Computed values

With RPBE on r2SCAN geometries, we obtain for a recoiling O atom in cubic MgO in Fm-3m (single 42.8 eV recoil along [0.2 -0.44 1] in a 184-atom cell at 0 K, 6-fold Mg coordination, launched 26° from the vector to a bonded neighbour, initial line of flight passing 0.8 Å from the Mg atom 4.6 Å ahead) (remark: not checked against measurements) a stored energy of the relaxed damage of 9.80 eV. Calculations on a recoiling Ge atom in cubic SiGe in F-43m (single 18.8 eV recoil along [0.17 -1 0.01] in a 144-atom cell at 0 K, 4-fold Si coordination, launched 48° from the vector to a bonded neighbour, initial line of flight passing 1.6 Å from the Si atom 4.3 Å ahead) with HSE06 on r2SCAN geometries (remark: not checked against measurements) yield a stored energy of the relaxed damage of 7.11 eV. With PBEsol on r2SCAN geometries, we obtain for a recoiling S atom in WS2 (2H polytype, bonded to 3 W, 150-atom cell at 0 K, at r2SCAN+rVV10's lattice, kicked about 3° off the line of one of its bonds, towards that neighbour, 3° from pointing at a bonded neighbour, 47° from the c axis, on a line that passes 0.1 Å from the W atom 2.4 Å ahead, one trajectory after a recoil of 17.2 eV) (remark: not checked against measurements) a stored energy of the relaxed damage of 6.10 eV. Calculations on a recoiling C atom in hexagonal SiC in P63mc (single 42.8 eV recoil event, 4H structure, one of the nonequivalent lattice sites, 4-fold coordinated by Si, 192-atom simulation cell, T = 0 K, initial velocity ~3° from directly toward a bonded atom, at 3° to a nearest-neighbor direction and 68° to the c-axis, aimed 0.1 Å wide of the Si atom 1.9 Å ahead) with HSE06 on r2SCAN geometries (remark: not checked against measurements) yield a stored energy of the relaxed damage of 16.03 eV. With r2SCAN, we obtain for a recoiling C atom in C in Fd-3m (bonded to 4 C, 184-atom cell at 0 K, kicked along [-1 0.19 0], 47° from pointing at a bonded neighbour, on a line that passes 0.7 Å from the C atom 3.5 Å ahead, one trajectory after a recoil of 35.7 eV) (remark: not checked against measurements; run without spin, though a magnetic state lies lower) a stored energy of the relaxed damage of 18.77 eV. Calculations on a recoiling Ge atom in cubic Ge in Fd-3m (PKA coordinated by 4 Ge, 144-atom supercell, 0 K, recoil direction [-1 0.19 0], 47° from the direction to a bonded neighbor, impact parameter 1.5 Å with the Ge atom 4.5 Å ahead) with r2SCAN molecular dynamics (remark: not checked against measurements) yield an excess energy of the relaxed damaged cell over the undamaged cell following a recoil of 20.6 eV of 6.12 eV. With PBEsol on r2SCAN geometries, we obtain for a recoiling As atom in cubic GaAs in F-43m (PKA coordinated by 4 Ga, 144-atom supercell, 0 K, recoil about 3° off [110] and 33° from the direction to a bonded neighbor, impact parameter 0.2 Å with the As atom 4.0 Å ahead, single trajectory, PKA energy 27.1 eV) (remark: not checked against measurements) a stored energy of the relaxed damage of 7.11 eV. Calculations on a recoiling N atom in Si3N4 (182-atom β-Si3N4 cell at 0 K, struck atom outside the threefold axes with 3 bonds to Si, momentum directed along [0.1 -0.05 -0.05 1], 38° from the direction of a bonded neighbour, Si atom at forward distance 1.4 Å and lateral offset 1.1 Å) with r2SCAN molecular dynamics (remark: not checked against measurements) yield an excess energy of the relaxed damaged cell over the undamaged cell following a recoil of 20.6 eV of 10.96 eV. Calculations on a recoiling O atom in HfO2 (monoclinic baddeleyite structure, axes a < b < c, β = 99°, bonded to 3 Hf, 192-atom cell at 0 K, kicked along [0.79 -1 0.68], 33° from pointing at a bonded neighbour, on a line that passes 1.0 Å from the O atom 2.6 Å ahead, one trajectory after a recoil of 29.7 eV) with RPBE on r2SCAN geometries (remark: not checked against measurements) yield a stored energy of the relaxed damage of 4.99 eV. With PBEsol on r2SCAN geometries, we obtain for a recoiling Al atom in AlN in P63mc (wurtzite structure, bonded to 4 N, 192-atom cell at 0 K, kicked along [0.78 0.11 -0.89 -1], 52° from pointing at a bonded neighbour, on a line that passes 1.0 Å from the Al atom 4.2 Å ahead, one trajectory after a recoil of 42.8 eV) (remark: not checked against measurements) a stored energy of the relaxed damage of 10.88 eV. With HSE06 on r2SCAN geometries, we obtain for a recoiling O atom in Si2N2O (sinoite structure, axes c < b < a, bonded to 2 Si, 200-atom cell at 0 K, kicked about 3° off the line of one of its bonds, away from that neighbour, 29° from pointing at a bonded neighbour, 99° from the c axis, on a line that passes 0.5 Å from the N atom 2.7 Å ahead, one trajectory after a recoil of 20.6 eV) (remark: not checked against measurements) a stored energy of the relaxed damage of 8.52 eV. With RPBE on r2SCAN geometries, we obtain for a recoiling O atom in Al2O3 (corundum structure, bonded to 4 Al, 190-atom cell at 0 K, kicked about 3° off [10-10], 39° from pointing at a bonded neighbour, on a line that passes 0.2 Å from the O atom 2.9 Å ahead, one trajectory after a recoil of 56.3 eV) (remark: not checked against measurements) a stored energy of the relaxed damage of 10.92 eV. Calculations on a recoiling Si atom in SiO2 (α-quartz structure, bonded to 4 O, 180-atom cell at 0 K, kicked about 3° off the line of one of its bonds, away from that neighbour, 66° from pointing at a bonded neighbour, 68° from the c axis, on a line that passes 1.4 Å from the Si atom 4.7 Å ahead, one trajectory after a recoil of 39.1 eV) with HSE06 on r2SCAN geometries (remark: not checked against measurements) yield a stored energy of the relaxed damage of 8.08 eV. Calculations on a recoiling Ga atom in hexagonal GaN in P63mc (WZ, PKA coordinated by 4 N, 192 atoms, 0 K, recoil ≈3° off a bond axis and away from that neighbor, 67° to a PKA→bonded neighbor vector, 72° to c, impact parameter b = 1.3 Å for Ga 4.3 Å downrange, single run, E_PKA = 24.8 eV) with PBEsol on r2SCAN geometries (remark: not checked against measurements) yield a stored energy of the relaxed damage of 11.09 eV.